First-principles data

| Compound | Symmetry | System | Functional | Result |
|---|---|---|---|---|
| CsRbF2(11-20) | R-3m | 8.4 Å thick film | PBE | mean nearest-neighbour distance 2.755 angstrom; height difference between the highest and lowest nuclei in the film 6.450 angstrom; separation of the closest pair of atoms 2.707 angstrom |
| CuTe2Br(010) | P2_1/c | 9.6 Å thick film | PBE | mean nearest-neighbour distance 2.506 angstrom; height difference between the highest and lowest nuclei in the film 8.852 angstrom; separation of the closest pair of atoms 2.364 angstrom |
| Tl3AsSe2S(010) | Cm | 9.6 Å thick film | r2SCAN | mean nearest-neighbour distance 2.618 angstrom; height difference between the highest and lowest nuclei in the film 8.581 angstrom; separation of the closest pair of atoms 2.257 angstrom |
| ZrVSi(100) | P4/nmm | 9.2 Å thick film | PBE | mean nearest-neighbour distance 2.580 angstrom; height difference between the highest and lowest nuclei in the film 7.403 angstrom; separation of the closest pair of atoms 2.485 angstrom |
| HfPdBi(110) | I4mm | 11.9 Å thick film | PBE | mean nearest-neighbour distance 2.822 angstrom; height difference between the highest and lowest nuclei in the film 9.890 angstrom; separation of the closest pair of atoms 2.609 angstrom |
| ZrO2(100) | P4_2/nmc | 10.7 Å thick film | LDA | mean nearest-neighbour distance 2.023 angstrom; height difference between the highest and lowest nuclei in the film 9.336 angstrom; separation of the closest pair of atoms 1.993 angstrom |
| Sn4Se5S3 | Cm | ultrathin sheet, 2 monolayers | PBE+D3(BJ) | mean nearest-neighbour distance 2.650 angstrom; height difference Δz between the highest and lowest atoms 9.202 angstrom; average spacing between adjacent layers 5.966 angstrom |
| sphalerite-type CdTe(110) | - | 7.0 Å thick film | PBE | mean nearest-neighbour distance 2.808 angstrom; height difference between the highest and lowest nuclei in the film 5.028 angstrom; separation of the closest pair of atoms 2.793 angstrom |
| NaNO2(110) | Imm2 | 12.1 Å thick film | r2SCAN | mean nearest-neighbour distance 1.548 angstrom; height difference between the highest and lowest nuclei in the film 9.824 angstrom; separation of the closest pair of atoms 1.257 angstrom |
| Bi2Sb2SeS5 | - | ultrathin sheet | PBE | mean nearest-neighbour distance 2.764 angstrom; height difference Δz between the highest and lowest atoms 6.735 angstrom; unit-cell edge length a 4.015 angstrom; cell length b 6.955 angstrom; avg. distance from S to its 3 NNs 2.766 angstrom |
| Hg4ZnSe5(11-20) | R3m | 8.5 Å thick film | PBEsol | mean nearest-neighbour distance 2.537 angstrom; height difference between the highest and lowest nuclei in the film 7.029 angstrom; separation of the closest pair of atoms 2.393 angstrom |
| NiCdZnSn(11-20) | P3m1 | 4.2 Å thick film | PBEsol | mean nearest-neighbour distance 2.476 angstrom; height difference between the highest and lowest nuclei in the film 2.388 angstrom; separation of the closest pair of atoms 2.416 angstrom |
| In4AlSb5(010) | Cm | 6.9 Å thick film | r2SCAN | mean nearest-neighbour distance 2.769 angstrom; height difference between the highest and lowest nuclei in the film 5.199 angstrom; separation of the closest pair of atoms 2.650 angstrom |
| CdHgZn2S4 | Cm | (010) surface, 7.9 Å film | PBEsol | mean nearest-neighbour distance 2.328 angstrom; height difference between the highest and lowest nuclei in the film 6.594 angstrom; separation of the closest pair of atoms 2.244 angstrom |
| LaBi3 | Pm-3m | (111) surface, 11.6 Å film | PBE | mean nearest-neighbour distance 3.375 angstrom; height difference between the highest and lowest nuclei in the film 8.757 angstrom; separation of the closest pair of atoms 3.312 angstrom |
| ZrNbCN | R3m | (11-20) surface, 8.0 Å film | PBEsol | mean nearest-neighbour distance 2.119 angstrom; height difference between the highest and lowest nuclei in the film 6.355 angstrom; separation of the closest pair of atoms 2.044 angstrom |
| hcp Rh | P63/mmc | (0001) surface, 6.5 Å film | PBEsol | mean nearest-neighbour distance 2.652 angstrom; height difference between the highest and lowest nuclei in the film 4.295 angstrom; separation of the closest pair of atoms 2.652 angstrom |
| bcc Fe(111) | - | 7.2 Å thick film | PBEsol | mean nearest-neighbour distance 2.350 angstrom; height difference between the highest and lowest nuclei in the film 6.235 angstrom; separation of the closest pair of atoms 2.324 angstrom |
| FeCoB(110) | Fmmm | 7.1 Å thick film | PBEsol | mean nearest-neighbour distance 2.023 angstrom; height difference between the highest and lowest nuclei in the film 6.340 angstrom; separation of the closest pair of atoms 1.934 angstrom |
| NiAg2Cu3(100) | C2/m | 11.9 Å thick film | PBEsol | mean nearest-neighbour distance 2.546 angstrom; height difference between the highest and lowest nuclei in the film 10.77 angstrom; separation of the closest pair of atoms 2.467 angstrom |
| β-Si3N4(0001) | P6_3/m | 5.9 Å thick film | PBE | mean nearest-neighbour distance 1.676 angstrom; height difference between the highest and lowest nuclei in the film 4.876 angstrom; separation of the closest pair of atoms 1.623 angstrom |
| Fe2Co5 | - | slab model of the (100) surface, ~8 Å thick ({310} of the parent cubic lattice), outermost Fe replaced by Mn | PBE | mean nearest-neighbour distance 2.402 angstrom; height difference Δz between the highest and lowest atoms 6.981 angstrom; distance from a substituted site to the nearest host atom in the film 2.570 angstrom |
| quaternary Heusler VFeCoAl(110) | - | 6.0 Å thick film | PBEsol | mean nearest-neighbour distance 2.390 angstrom; height difference between the highest and lowest nuclei in the film 4.417 angstrom; separation of the closest pair of atoms 2.346 angstrom |
| Mg4Se3Te(010) | Cm | 4.3 Å thick film | PBEsol | mean nearest-neighbour distance 2.534 angstrom; height difference between the highest and lowest nuclei in the film 3.274 angstrom; separation of the closest pair of atoms 2.505 angstrom |
| Ta2NbGe3Si3(001) | C2 | 6.7 Å thick film | PBEsol | mean nearest-neighbour distance 2.607 angstrom; height difference between the highest and lowest nuclei in the film 4.870 angstrom; separation of the closest pair of atoms 2.558 angstrom |
| Pt2Mo-type MoNi2(001) | Immm | 15.2 Å thick film | PBEsol | mean nearest-neighbour distance 2.509 angstrom; height difference between the highest and lowest nuclei in the film 13.81 angstrom; separation of the closest pair of atoms 2.488 angstrom |
| RhIrO4(010) | Cmmm | 9.5 Å thick film | PBEsol | mean nearest-neighbour distance 1.947 angstrom; height difference between the highest and lowest nuclei in the film 8.792 angstrom; separation of the closest pair of atoms 1.925 angstrom |
| orthorhombic Ag3Sn(100) | - | 9.5 Å thick film | PBEsol | mean nearest-neighbour distance 2.902 angstrom; height difference between the highest and lowest nuclei in the film 7.288 angstrom; separation of the closest pair of atoms 2.881 angstrom |
| MgZnO2 | - | slab model of the (001) surface, thickness ≈ 11 Å, Hg substituted for the outermost Zn | PBEsol | mean nearest-neighbour distance 2.094 angstrom; height difference Δz between the highest and lowest atoms 10.13 angstrom; distance from a substituted site to the nearest host atom in the film 2.158 angstrom |
| delafossite InCuO2(10-10) | - | 3.9 Å thick film | PBE | mean nearest-neighbour distance 1.880 angstrom; height difference between the highest and lowest nuclei in the film 3.135 angstrom; separation of the closest pair of atoms 1.744 angstrom |
| WMoS2Se2 | Pm | ultrathin sheet, thickness 1 layer | PBE+D3(BJ) | mean nearest-neighbour distance 2.448 angstrom; height difference Δz between the highest and lowest atoms 3.255 angstrom; unit-cell edge length a 3.220 angstrom; cell length b 5.578 angstrom |
| KY2AgO4 | C2/m | (010) surface, 8.6 Å film | PBEsol | mean nearest-neighbour distance 2.175 angstrom; height difference between the highest and lowest nuclei in the film 7.246 angstrom; separation of the closest pair of atoms 2.017 angstrom |